Calculated properties

We ran DFT (PBEsol) on Ag4Zn2TiGeSe8 (C2) and found that its ΔH_mix relative to Ag2ZnGeSe4 (I-4) and Ag2ZnTiSe4 (I-4) is -1.551 meV per atom.